{"formula": "amorphous InGaZnO4", "case": "Ga atom (bonded to 5 O; to 4 O without the defect; 2.45 Å from the defect) at interstitial H (charge -1; as a hydroxyl; nearest metals Ga at 2.4 Å, Ga at 2.6 Å, Zn at 2.9 Å, In at 2.9 Å and Zn at 3.0 Å)", "xc": "HSE06 on r²SCAN geometries", "remark": "such values missed their lab check; a learned potential made the glass; it may ionize in a larger cell; metals trap two of the electrons, and in HSE06 such forms are almost never as stable as charge +1; includes a lasting rearrangement of the glass", "quadrupole coupling C_Q of ⁷¹Ga [MHz]": -20.9}